Calculated properties

## pristine ruthenium (0001) substrate, surface Ru atom (bonded to 9 Ru, and to C of the adsorbate; level with the adsorbate-free surface's top heavy atom) beside the adsorbed product of the step Ru(EtCp)2 → Ru(EtCp)* + EtCp*, adsorbed at an areal density of 0.99/nm²
PBEsol ΔSCF on r²SCAN+rVV10 geometries results
remark: its lab check passed, but had no case like this; the product may have lower forms
Ru 3d5/2 BE (vs. EF, one-point calibration to experiment): 279.75 eV
Ru 3d5/2 relative binding energy (substrate line set to zero): -0.25 eV